First-principles data

Crystal, Space group, Functional, avg. distance from Y to its 14 NNs [angstrom], avg. distance from La to its 14 NNs [angstrom]
LaYCo4Au4As4, Pm, GGA-PBEsol, 3.040, 3.183